Calculated properties

- Pd₄HfMg₃ [Im-3m]: DFT-PBEsol magnetic moment per atom 0.00 μB/atom
- TiLuNa₃O₅ [C2/m]: DFT-HSE06 static dielectric constant ε0 26.8
- SnGeI4 [P21], temperature: 300, doping: 20: DFT-r2SCAN transport effective mass of electrons for n = 10²⁰ cm⁻³ at room temperature 0.34 m_0, complexity factor (n-type, 10²⁰ carriers/cm³, 300 K) 18.0, n-type PF_max (300 K, τ = 10 fs) 40.1 μW/(cm K²), maximum n-type power factor along the best axis at room temperature (τ = 10 fs) 118.5 μW/(cm K²), thermoelectric power factor (PF) anisotropy ratio, best/worst axis, with electron doping optimized for the best axis (T = 300 K) 203.3, transport effective mass of holes for p = 10²⁰ cm⁻³ at room temperature 0.45 m_0
- Pt₂Li₂H₃ [Pmmm]: DFT-PBEsol magnetic moment per atom 0.00 μB/atom
- RbIn4 [I4/mmm]: phonons alone in r2SCAN, at 300 K electron λ_mfp (300 K, r2SCAN) 9.7 nm
- Hf2TiC2Cl2 [R-3m]: r2SCAN+rVV10 ρ 7.69 g/cm^3, ΔE vs. competing phases 19 meV per atom, cohesive energy of the solid 6.70 eV atom⁻¹, density of states at the Fermi level 0.23 per eV per atom
- AlCu₂BS₄ [I-4]: DFT-r2SCAN formation enthalpy -0.70 eV atom⁻¹
- Zn₃LuK₂Si₃ [P3m1]: a learned potential, which relaxed it where DFT didn't equilibrium volume predicted by a machine-learned interatomic potential 23.72 Å^3/atom, formation energy E_f from a purely MLIP-based relaxation -0.149 eV atom⁻¹, distance to the convex hull for the structure optimised solely with a machine-learnt potential 91 meV per atom
- TlAsF₆ [R-3]: DFT-r2SCAN magnetic moment per atom 0.00 μB/atom
- Na₂CN [R3m]: r2SCAN+rVV10 formation enthalpy -0.13 eV atom⁻¹
- BaRaSb [I4/mmm]: DFT-PBEsol logarithmically averaged phonon energy ħω_log 6.0 meV, London magnetic penetration depth of the defect-free crystal 115 nm, coherence length ξ of the defect-free superconductor 291 nm, superconducting gap variation over the Fermi surface 121 %, λ⟨ω²⟩ 28 meV²
- Th₂N₂Te [I4/mmm], temperature: 300: Boltzmann equation in r2SCAN r2SCAN direction-averaged lattice thermal conductivity κL at room temperature 10.6 W/(m·K)
- Dy4B7N7Cl12 [P3]: r2SCAN+rVV10 (remark: 4f moments left out) magnetic moment per atom 0.00 μB/atom
- MgLi₂H₄ [Fd-3m]: DFT-r2SCAN formation enthalpy -0.34 eV atom⁻¹
- CuNa₂Sb [Cmcm]: r2SCAN+rVV10 magnetic moment per atom 0.00 μB/atom
- MnSmSbO [P4/nmm]: DFT-r2SCAN average electron effective mass 2.48 m_0
- AlKGe [P4/nmm]: DFT-r2SCAN spectral width of the transparent region above the lowest plasmon frequency 0.13 eV, hyperbolic bandwidth 0.31 eV, chroma in the L*a*b* color space 9, lightness L* 70, CIELAB red–green component -1, CIELAB b* -9
- ordered CuGaTe₁.₅S₀.₅ [C2]: r2SCAN+rVV10 magnetic moment per atom 0.00 μB/atom
- La2CrO6 [C2/c]: DFT-r2SCAN formation enthalpy -3.04 eV atom⁻¹
- SmAsO4 [I41/a]: DFT-r2SCAN static dielectric constant ε0 12.1
- Au₃Pd₅Th₆ [R3]: DFT-PBE ρ 12.60 g/cm^3, ΔE vs. competing phases 4 meV per atom, cohesive energy of the solid 5.44 eV atom⁻¹, density of states at the Fermi level 0.85 per eV per atom
- Be₂MgCl₆ [C2/c]: r2SCAN+rVV10 static dielectric constant ε0 5.6
- hexagonal Li2O2 [P63/mmc]: r2SCAN+rVV10 formation enthalpy -1.57 eV atom⁻¹ [experiment: formation enthalpy = -634.3 kJ/mol (298.15 K)]
- InI [Cmcm]: r2SCAN, of the electrons alone, at long wavelengths optical anisotropy Δn 0.269, refractive index 3.017